Computed values

[r2SCAN+rVV10] monoclinic ordered RbNa0.25Li0.75O (space group Cm): magnetic moment = 0.00 μB/atom